Calculated properties

reaction Al(iPr-amd)I* → AlI* + iPr-amd* on Al-terminated NiAl(100), iPr-amd: N,N'-diisopropylacetamidinate / RPBE//rev-vdW-DF2 (remark: this method puts whole depositions too far uphill) / reaction energy for separately adsorbed reactants and products: -1.16 eV
zinc-blende GaAs (space group F-43m, cubic), S_As–V_As pair, spin-polarized, total moment 0 μB at charge state +2 and 1 μB at charge state +1 / DD-r²SCAN (remark: one charge is never the lowest (negative U); the pair isn't bound at some charges; such values missed their lab check) / vertical transition energy for radiative electron capture, initial charge state +2: 0.30 eV / vertical absorption energy for exciting a valence band electron to the defect at charge +2: 1.05 eV
O-deficient site (V_O) with added N close to the a-HfO2/a-In2O3 interface, d_int = 0.0 Å (in a-HfO2, from interface #1) / HISS (remark: one site in one model; a lower state of another sort isn't counted; a lower structure may be missing; the defect moves or rebonds away from this site; includes a wider rearrangement of the stack; its depth differs with its charge; not checked against measurements) / binding energy with respect to atomic N (positive = exothermic binding) at EF = EV of amorphous In2O3: 8.31 eV
HCOOH adsorbed on an amorphous HfO2 surface carrying 6.7 F per nm², molecularly adsorbed at 0.84 per nm² / HSE06-D3//r²SCAN+rVV10 (remark: not checked against measurements; one small patch, and a learned potential made the glass; the surface is metastable, as it has a lower form; at best metastable, as a reacted form is lower in r2SCAN+rVV10; a bond of the surface opens) / electronic adsorption energy ΔE_ads, exothermic negative: -1.55 eV
thermal ALD of ZrAl3 on Al-terminated D023-ZrAl3(110) from ZrCpCl3, then Al(CH3)3, doses: 10 Pa for 2 s then 100 Pa for 10 s, with 5 s purges / a mean-field microkinetic model on RPBE//rev-vdW-DF2 (worse than guessing on published processes) (remark: this model missed its lab check; the model has no sink for the precursor's carbon, so any that stays limits growth; no growth of ZrAl3, with solid ZrC favoured; that may be false, as this functional puts deposition too far uphill) / net Al atom uptake per ALD cycle at 100 °C: 0.00 atoms/nm² / net Zr atom uptake per ALD cycle at 100 °C: 0.00 atoms/nm² / net Al atom uptake per ALD cycle at 200 °C: 0.00 atoms/nm² / net Zr atom uptake per ALD cycle at 200 °C: 0.00 atoms/nm²
gallium zinc oxide (amorphous, 1 Ga per 5 Zn), O atom (bonded to 1 Ga and 2 Zn; 3.29 Å from the defect) at interstitial H (charge +1; as a hydroxyl; nearest metals Zn at 2.5 Å, Zn at 2.5 Å, Ga at 2.7 Å, Zn at 2.9 Å and Zn at 3.3 Å) / r²SCAN (remark: not checked against measurements; a learned potential made the glass; without the cell's charged background, about 0.2 eV higher per unit of positive charge; with the core hole its sign may differ) / O 1s BE shift (initial state only) vs. mean O BE of the defect-free film: -0.17 eV / O 1s binding energy shift in the initial-state approximation, relative to the same atom without the defect: 0.00 eV
wurtzite AlN (space group P6_3mc, hexagonal), point defect Pt_i, defect charge q = 0, n_def = 1 × 10^20 cm^-3, orientation-averaged / PBEsol (partly with r²SCAN force constants) + T-matrix and Boltzmann transport (remark: the same calculation in r2SCAN missed its lab check) / suppression of the phonon thermal conductivity at room temperature: 78 % / added lattice thermal resistivity Δ(1/κL) at room temperature: 11 m K/kW
diamond cubic Si (space group Fd-3m, cubic), S_Si–N_i pair, charge 0, spin 1/2, about Cs symmetry, nucleus: Si with 1 S at 2.30 Å and 3 Si at 2.34 to 2.35 Å, 3.9 Å from the atom with the most spin / HSE06 (remark: the cell is far too small for this state; the isotropic part lacks core polarization) / weakest principal silicon-29 hyperfine coupling: -14.4 MHz / intermediate-magnitude principal value of the ²⁹Si hyperfine tensor: -14.4 MHz / ²⁹Si HF tensor principal value Aii (largest in magnitude): -34.6 MHz
polar orthorhombic (Pca21) ZrO2 with Sr on 3.12% of the cation sites and Mo on 3.12% of the cation sites, stress-free, one quasi-random Zr30SrMoO64 cell, uniform polarization reversal with the polar and spacer layers swapping roles / r²SCAN (remark: the same calculation in r2SCAN+rVV10 missed its lab check; real films switch at far lower fields) / intrinsic Ec from the steepest slope of the path (forward): 6.4 MV/cm / intrinsic switching field from the maximum slope of the energy path, backward: 6.1 MV/cm
SiH2I2* → SiHI2* + H* step on Si-terminated NiSi2(111) at a PF3 precoverage of 1.7 nm⁻², surface cell area 1.15 nm² / optB88-vdW//rev-vdW-DF2 (remark: the same calculation in rev-vdW-DF2 missed its lab check on clean surfaces' barriers; it binds differently on the clean surface) / ΔΔE_TS (covered − clean, each vs. gas phase): -0.15 eV
ZnO (space group P63mc), Sn on Zn's site at the threading mixed (a+c) dislocation, Burgers vector 1/3⟨11-23⟩, line along [0001], glide plane (1-100), lowest core structure found, one defect per 10.4 Å of line / HSE06 on r²SCAN geometries (remark: the same calculation in r2SCAN missed its lab check in Si; may not be converged with the cell's size) / defect–dislocation binding energy for q = +2, positive for attraction: 1.26 eV
single H adatom on the Au(111) surface / RPBE (remark: not checked against measurements) / adatom binding energy relative to the free atom (negative = bound): -1.922 eV
dissociation of adsorbed CH3CH2I into adsorbed C2H5 and I on Cl-precovered Ru(0001) (5.9 Cl atoms per nm²), surface cell area 1.02 nm² / harmonic transition-state theory on rev-vdW-DF2 (remark: this method missed its lab check on clean surfaces' barriers; any barrier to entering the layer is left out) / common logarithm of the reaction probability per surface collision from the gas phase at 300 °C, layer blocking not included: -2.8
6-atom rhenium cluster on the bare (001) face of β-Mo2N, most stable cluster geometry obtained, surface reaction not included / r²SCAN+rVV10 (remark: this method missed its lab check; a larger cell may hold a lower, longer shape; rests on an intact structure that is metastable against reacting with the surface; the slab's magnetism may be an artefact; a cluster reacted with the surface in this method) / binding energy per atom relative to isolated adatoms (positive = bound): 1.23 eV / single-atom removal energy, referenced to an isolated adatom on the surface: 1.38 eV / ΔE per atom relative to bulk metal: 1.61 eV / E_bind per atom, free-atom reference (positive = stable): 6.35 eV / binding energy relative to separate adsorbed clusters of 4 and 2 atoms (positive if bound): 3.10 eV / binding energy relative to separate adsorbed clusters of 3 and 3 atoms (positive if bound): 3.38 eV
bare Cu(111), I atom (bonded to C, and to 3 Cu of the surface) of intact adsorbed CF3I, coverage 1.14 per nm² / r²SCAN ΔSCF on r²SCAN+rVV10 geometries (remark: not checked against measurements) / I 3d5/2 binding energy shift relative to I bonded to C in gas-phase CF3I (work function of the adsorbate-free surface added): -2.59 eV / I 3d5/2 BE shift, initial-state part (adsorbate-free surface WF added, reference: I bonded to C in gas-phase CF3I): 1.12 eV / I 3d5/2 BE shift due to final-state effects, referenced to I bound to C in CF3I vapor (WF of the adsorbate-free surface added to the BE): -3.71 eV
F-43m InP host with carbon incorporated at 1.56% of the indium lattice positions (3.1×10²⁰ cm⁻³), neutral dopants repeated periodically, r2SCAN-rVV10 lattice constants of the undoped host, site symmetry 3m, SOC neglected / TASK on r²SCAN geometries (remark: not checked against measurements; another form is close in energy, and other methods may prefer it) / calculated mean energy of the minority-spin C p level in the gap relative to the VBM: 1.37 eV / calculated onset of the minority-spin C p-derived gap state above the VBM: 1.36 eV / calculated top of the minority-spin C p level in the gap above the valence band edge: 1.40 eV / percent occupancy of the minority-spin C p level in the forbidden gap: 0.0 % / C weight of the minority-spin C p gap level: 30 %
hexagonal GaN, P_N–S_N pair, charge +1, C1 symmetry, local vibrational mode: the 2nd highest of 3, in a phonon gap / RPBE at r²SCAN's lattice (remark: its lab check passed, but had no case like this) / harmonic wavenumber: 478 cm⁻¹
Ge at the Cu(111)/TiN(111) coincidence interface with Ti-terminated TiN, most compressed Cu site, solute density 1/0.66 nm⁻², coincidence cell 4:3, twist 30°, ε(TiN) = -2.4%, -2.4% / r²SCAN (remark: not checked against measurements; an idealized interface, with no sites tried inside the TiN) / segregation energy from substitutional solution in bulk copper (negative when the solute is bound): -0.04 eV
hydroxylated β-Ga2O3(010), with 5.8 terminal OH and 5.8 bridging OH per nm², surface O atom (bonded to 2 H and Ga; donating 2 H bonds to O; 0.1 Å below the adsorbate-free surface's top heavy atom) beside reacted MoF6 (split into F5MoO (with O from the slab, on Ga) and F (on Ga)), coverage 0.73 per nm² / PBEsol ΔSCF on r²SCAN+rVV10 geometries (remark: its lab check passed, but had no case like this; other products may be lower) / binding energy Eb of the oxygen 1s level with respect to the vacuum level of the surface without adsorbates (calibrated to one measured line): 537.88 eV / O 1s binding energy shift relative to the substrate peak: 2.11 eV
cubic Y2O3 (space group Ia-3, cubic), point defect Bi_Y, charge -2, on the Y site with 6 O at 2.25 to 2.33 Å, atom: Bi with 4 O at 2.25 to 2.71 Å, part of the defect / HSE06 ΔSCF on r²SCAN geometries (remark: such values missed their lab check, which had only other elements; the frozen core may make Bi's shifts too large) / Bi 4f BE shift referenced to the bismuth-on-yttrium defect with charge 0: -2.13 eV
OH-terminated α-cristobalite SiO2(101) with 4.9 single Si-OH groups per nm², band of the O-H stretch of OH bonded to Si (one mode per cell) at the reacting site before the step O-SiMe3* + InMe3 → O-InMe2* + SiMe4 (earlier: SiMe3(NMe2) binds at O-H and loses NMe2 as HNMe2), cell area 1.6 nm² / rev-vdW-DF2 / average length of the stretching bonds: 0.974 Å
rutile GeO2 (space group P4_2/mnm, tetragonal), point defect Ir_Ge, charge 0, spin 1/2, about D2h symmetry, nucleus: Ge with 6 O at 1.86 to 1.92 Å, 2.92 Å from the atom with the most spin, mean of 2 alike / DD-PBE0 on HSE06 geometries / CQ(⁷³Ge): -23.3 MHz / net spin within the atom's Voronoi cell: -0.001 electrons
reaction [Ti(H2O)6]³⁺ + NH2OH ⇌ [Ti(NH2OH)(H2O)5]³⁺ + H2O in aqueous solution, ligand, in any protonation state: hydroxylamine / ωB97M-V/C-PCM//B3LYP-D4 with no outer waters (remark: the same calculation in ωB97M-V/SMD missed its lab check) / log K for binding at 25 °C: 8.2
amorphous HfO2 film on amorphous InGa3Zn2O8, Ga atom (bonded to 4 O at 1.84 to 1.87 Å; 2.4 Å from the defect's centre; 2.3 Å into the amorphous InGa3Zn2O8 from the interface) at an O vacancy with added H (charge +3; 4.2 Å into the amorphous InGa3Zn2O8 from the interface) in a stack / HSE06 (remark: one small model of the interface; includes a wider rearrangement of the stack; atoms move off their sites; the passivant doesn't stay bonded at the defect) / q_IAO(Ga) in the ground state: 1.10 e
Au_6/ML-MoTe2 (ML = monolayer), adsorbed without reacting with the surface / rev-vdW-DF2 (remark: the same calculation in r2SCAN+rVV10 missed its lab check; the flat form isn't level) / energy of the heaped or upright form relative to the flat-lying form: 0.11 eV
hexafluoroacetylacetone (enol) adsorbed on amorphous Al2O3 with 7.2 F per nm², molecularly adsorbed at 0.90 per nm² / rev-vdW-DF2//r²SCAN+rVV10 (remark: not checked against measurements; one small patch, and a learned potential made the glass; the surface is metastable, as it has a lower form) / electronic adsorption energy ΔE_ads, exothermic negative: -1.22 eV
amorphous form of In2O3, O atom (bonded to 4 In; 2.93 Å from the defect) at two interstitial H from a split H2 (charge 0; as one H on metal and a hydroxyl; the metals nearest to either H are In at 1.9 Å, In at 2.1 Å, In at 2.6 Å, In at 2.6 Å and In at 3.1 Å) / r²SCAN (remark: not checked against measurements; a learned potential made the glass; includes a lasting rearrangement of the glass; with the core hole its sign may differ) / O 1s BE shift (initial state only) vs. mean O BE of the defect-free film: -0.22 eV / O 1s binding energy shift in the initial-state approximation, relative to the same atom without the defect: -0.14 eV
NbI5 adsorbate on Si-terminated NbSi2(10-12) bearing 7.8 Cl atoms nm⁻², surface cell area 1.53 nm² / rev-vdW-DF2 (remark: this method missed its lab check on clean surfaces; the surface itself rearranges; the layer rearranges into a lower form than its reference; an adsorbed state may be short-lived; it may split as it lands; the layer has a lower arrangement that the search missed) / adsorbate binding energy (negative = attractive): -0.62 eV
3C-GaP, N_P–Si_Ga pair, charge 0, spin 1/2, about Cs symmetry, nucleus: Ga with 4 P at 2.36 to 2.38 Å, 7.37 Å from the atom with the most spin, mean of 2 alike / r²SCAN on HSE06 geometries (remark: probably depends on the cell's size; the isotropic part lacks core polarization; in a test radical the isotropic part was over 25% off the all-electron value) / Fermi contact term for ⁶⁹Ga: 118 MHz / dipolar hyperfine coupling T(⁶⁹Ga) (A∥ = A_iso + 2T): 2.87 MHz
the aqueous cleavage of the Si-Si bond of SiF3-SiH(SiH3)2 (a cluster model of silicon) by OH⁻, 3 further explicit waters, etchant at 1 mol/L, an alternative to the lowest path found, associative path / PBE0-D3(BJ)/SMD//B3LYP-D4 (remark: this method missed its lab check; rough, as a constrained structure stands in for a saddle) / Gibbs free energy barrier at 25 °C (largest rise from the reactants or any preceding minimum): 51.4 kJ/mol
oxygen interstitial (O_i) in amorphous Ga-Zn oxide with Ga:Zn = 1:2, where the defect of charge 0 is a peroxide species, first O coordinated to Ga at 1.89 Å and Zn at 1.98 Å, second to Zn at 1.96 and 1.98 Å / r²SCAN (remark: a learned potential made the glass; not checked against measurements, and a related check on crystals missed; a single hole may be bound too weakly; one site in one model; includes a lasting rearrangement of the glass; a lower form of another sort isn't counted) / effective two-electron correlation energy (U_eff): -0.22 eV
a-SiC:H (42 at.% H, Si40C44H60), reaction Si-CH3 + CH3OH → Si-OCH3 + CH4 of one molecule with one Si-CH3 bond, 3 typical bonds, averaged / r²SCAN+rVV10 (remark: barely checked against measurements; the glass is a bond-switching model; probably about 0.2 eV too low, to judge by coupled cluster on molecules) / transition state energy ETS (referenced to the free gas and pristine glass): 2.57 eV / ΔE‡ relative to the molecule's lowest minimum beside the bond: 2.22 eV